* LaPbAlNbO$_{6}$ in #216: DFT-LDA density of electronic states g(E) within roughly 0.2 eV on either side of the Fermi level 0.500 states/eV per atom
* TiSi in Cmmm, +0.5% biaxial strain in the (010) plane: DFT (PBE) cell volume per atom 14.7 A^3/atom
* BiSbTe2 in P3m1, -1.2% uniaxial strain along [1-100]: DFT-LDA E$_{strained}$ − E$_{unstrained}$ 0.664 meV atom⁻¹, σ$_{uniaxial}$ (tensile > 0) -0.545 GPa
* Sr$_{2}$TiNbO$_{6}$ in #123, uniaxial [100] strain of +0.8%: DFT (PBE) unit cell dimension c 7.993 angstrom, calculated density 5.298 g/cc, mean distance to the closest neighbouring atom 2.149 angstrom, distance from titanium to the closest atom in its first coordination shell 1.990 angstrom, longest Ti bond length in the first coordination shell 2.020 angstrom, average transverse strain -0.172 %